Computed values

Crystal; Symmetry; Case; Theory; Remark; Result
α-cristobalite SiO2(101) with 2.4 OSiMe3 and 2.4 OH per nm²; -; "band of the antisymmetric Si-O stretch of O bonded to two Si (the lower in wavenumber of 2 such; 3 modes per cell), 1.6 nm² cell"; r2SCAN+rVV10; "not checked against measurements; one of several forms of this termination"; IR intensity per cell from the dynamic dipole normal to the surface 480 km/mol
Ga-doped antipolar orthorhombic Pbca HfO2 with 18.8% Ga on the cation sites and 4.69% charge-compensating O vacancies on the O sites; -; zero stress, one Hf26Ga6O61 special quasirandom structure (SQS); GGA-PBEsol; not checked against measurements; "shortest edge length of the pseudo-cubic unit cell 4.982 angstrom; intermediate axis length of the pseudocubic unit cell 5.027 angstrom; longest pseudocubic axis 5.163 angstrom"
a free-standing (010) film of 6 cation layers cut from non-polar orthorhombic (Pbcn) Hf0.5Zr0.5O2; -; indexed on a 4.9 × 5.7 × 5.2 Å cell, Hf and Zr in alternate planes, with 2 H2O taken up on each face per 26 Å² cell; r2SCAN+rVV10; "not checked against measurements; it may have no barrier to the lower form; sensitive to the arrangement of H; only metastable"; "size of the vacuum-level shift from one face to the other 0.58 eV; ionisation energy minus that of the adsorbate-free film (taken from the bulk valence band edge, mean of both sides) -1.30 eV"
Fe-doped antipolar orthorhombic Pbca Hf0.5Zr0.5O2 with 18.8% Fe on the cation sites and 4.69% charge-compensating O vacancies on the O sites; -; zero stress, one Hf13Zr13Fe6O61 special quasirandom structure (SQS); HSE06 on r2SCAN+rVV10 geometries; not checked against measurements; calculated band gap E_g (counting any defect levels) 3.37 eV
pristine β-Si3N4(0001); -; Cl atom (bonded to Si of the surface) of reacted AlMe2Cl (split into Al (on N), 2 × CH3 (on Si) and Cl (on Si)), at a coverage of 0.67/nm²; HSE06 ΔSCF on r2SCAN+rVV10 geometries; "not checked against measurements; the surface is metastable, as it has a lower form; other products may be lower"; core-level Cl 2p3/2 binding-energy shift (relative to Cl bonded to Al in gaseous AlMe2Cl) -0.28 eV
the gas-phase dissociative ionization e⁻ + AlBr → Al + Br⁺ + 2 e⁻; -; -; B2GP-PLYP-D3(BJ)//ωB97X-D3(BJ); not checked against measurements; minimum energy thermochemically required for the reaction at 0 K 16.15 eV
gaseous SiF4⁻; -; doublet, anion of: silicon tetrafluoride; ωB97X-D3(BJ); the ion is at best metastable; "Hirshfeld partial charge on silicon 0.20 e; minimum Hirshfeld charge on a single F atom -0.32 e; maximum F partial atomic charge (Hirshfeld) -0.28 e; spin population (Hirshfeld) of the silicon atom 0.71; minimum Hirshfeld atomic spin population ρ_s(F) 0.03; maximum Hirshfeld net spin (α − β) at any one fluorine centre 0.11"
Ru; P6_3/mmc, hexagonal; hop of a host Ru atom into an adjacent Ru vacancy, jump distance 2.64 Å, fractional displacement (0.33, 0.67, 0.5); LAK + a wind-force scattering model; "the same calculation in r2SCAN missed its lab check; its sign is often wrong in transition metals"; K (= Z*_w·ρ, j ∥ jump direction, negative along the electron flow) 174 micro-ohm cm
zinc blende SiGe; -; Ag_i migration, an ordered alloy, path: the lowest for long-range travel, charge +1; GGA-PBEsol; not checked against measurements; "migration energy barrier 0.42 eV; migration volume (positive if pressure raises the barrier) 3.2 Å3; dE_m/dε for in-plane biaxial strain, (001) plane (ε > 0 in tension) -20 meV/%; (∂E_m/∂ε)_min over orientations, uniaxial stress along [110], tension positive -25 meV/%; max. dE_m/dε over orientations (uniaxial stress ∥ [110], tensile ε > 0) 5 meV/%"
a free-standing (001) film of 6 cation layers cut from polar orthorhombic (Pca21) ZrO2; -; polar axis c, bare, faces named by its polarization as cut; r2SCAN+rVV10; not checked against measurements; energy of the uncleaved crystal above the bulk monoclinic phase (space group P21/c) 34.8 meV per cation
the first transition state in the aqueous cleavage of the Si-Si bond of SiH2(OH)-Si(SiH3)3 (a cluster model of silicon) by HF; -; "3 further explicit waters, etchant at 1 mol/L, associative path; at this point: Si-F forms and 2 H transfers"; B3LYP-D4/C-PCM; -; "d(Si–Si) for the bond to the leaving group 2.371 angstrom; magnitude of the imaginary frequency ν‡ 548 cm^-1; interatomic distance r(Si-F) for the developing bond 1.947 angstrom; attack angle relative to the bond to the leaving group 86 degrees"
gas-phase reaction SiEt(OMe)3 → SiH(OMe)3 + C2H4; -; -; ωB97M-V//PBE0-D3(BJ); not checked against measurements; "single-step enthalpy barrier at 298 K 345.9 kJ/mol; one-step activation free energy at 298 K and 1 bar 354 kJ/mol; one-step activation free energy at 500 K and 1 bar 357 kJ/mol; one-step activation free energy at 700 K and 1 bar 360 kJ/mol"
aqueous complexation of [Hg(H2O)6]²⁺ by C2H7NO yielding [Hg(C2H7NO)(H2O)3]²⁺ + 3 H2O; -; ligand, in any protonation state: ethanolamine; PBE0-D3(BJ)/SMD//B3LYP-D4 with no outer waters; "the same calculation in ωB97M-V/SMD missed its lab check; the method's mean absolute error on like measurements is 8.8 log units"; log₁₀ K_bind (25 °C) 12.1
amorphous In-Ga-Zn oxide (In:Ga:Zn = 2:1:2); -; Ga atom (bonded to 5 O at 1.87 to 2.04 Å), defect-free, quenched sample 2; HSE06 on r2SCAN geometries; "such values missed their lab check; a learned potential made the glass"; ⁷¹Ga quadrupole coupling constant (C_Q) 13.5 MHz
zinc blende GaN doped with 33.3% In on the cation sites; -; zero stress, one Ga32In16N48 special quasirandom structure (SQS); r²SCAN; not checked against measurements; a lattice parameter 4.662 angstrom
gaseous RhO(OH)2; -; name: dihydroxooxorhodium; ωB97M-V//ωB97X-D3(BJ); not checked against measurements; "vertical ionization energy 10.27 eV; EA_vert 1.91 eV"
CH2 at an selenium site in freestanding monolayer 2H-WSe2; -; -; rev-vdW-DF2; -; stable charge state at midgap Fermi level 0.00 e
gas-phase reaction ZrCp2Me2 + H2O → ZrCp2Me(OH) + CH4; -; -; transition-state theory on ωB97M-V//PBE0-D3(BJ); "not checked against measurements; the barrier from the reactants' complex may be much higher"; "common logarithm of the pseudo-unimolecular rate constant in s⁻¹ at 200 °C with the co-reactant at 100 Pa -1.4; common logarithm of the pseudo-unimolecular rate constant in s⁻¹ at 300 °C with the co-reactant at 100 Pa -0.9; common logarithm of the pseudo-unimolecular rate constant in s⁻¹ at 400 °C with the co-reactant at 100 Pa -0.5"
Pd2Si; P-62m, hexagonal; random distribution of Pd on the Si sublattice, Si-site fraction 17%, overall site fraction 5.8/100; GGA-PBEsol; "part may come from the host's own distortion; many defects may have changed form on relaxing"; "root mean square deviation (RMSD) of atomic positions from the lattice sites 0.42 angstrom; largest principal strain against the perfect crystal at equal volume (in any cell, uncertain by up to 2 points) 2.9 %"
rutile TiO2 with 1 Hf for Ti in 8 formula units; -; (110) film clamped to the lattice of RuO2, space group P1; GGA-PBEsol; "not checked against measurements; for one orientation of the dopants"; "elastic strain energy relative to the stress-free state 71.9 meV per formula unit; mean in-plane stress (positive for tension) 0.8 GPa; film in-plane strain set through the basal cell parameter (positive in tension) -3.56 %; c-parameter misfit strain imposed on the film plane (+ tensile, − compressive) 3.94 %"
single adsorbed tungsten atom on (100)-oriented copper strained 1.5% in biaxial tension; -; -; RPBE; "not checked against measurements; functionals disagree on its spin"; "minimum activation energy for surface diffusion by hopping 0.693 eV; surface exchange barrier 0.327 eV"
gas-phase reaction SnMe4 → SnMe3 + Me; -; -; a collision-limit estimate on CCSD(T)//PBE0-D3(BJ); not checked against measurements; "upper-bound log10 k(p→∞) at 200 °C, with k in s⁻¹ -13.7; upper-bound log10 k(p→∞) at 300 °C, with k in s⁻¹ -8.1; upper-bound log10 k(p→∞) at 400 °C, with k in s⁻¹ -4.1"
polar Pca2₁ phase of HfO2 with 6.25 cat.% Fe and compensating vacancies on 1.56% of O sites; -; fully relaxed (zero stress), one Hf30Fe2O63 SQS realization, single ferroelectric domain, Voigt axes 1 ∥ long lattice vector and 3 ∥ P counted from fluorite; LDA; not checked against measurements; "e33 -1.69 C/m²; e31 -1.83 C/m²; e32 -1.63 C/m²; e15 -0.27 C/m²; e24 0.65 C/m²"
CuAu-ordered GaAlAs2; P-4m2; W on Ga's site, an ordered alloy, in the growth that favours it most, with chemical potentials relative to the elements of 0 eV for W and -0.75 eV for Ga; r2SCAN with HSE06 band edges; "the defect may not keep this charge in a larger cell; not checked against measurements"; charge-state -2 formation energy (E_F at the VB maximum) 7.07 eV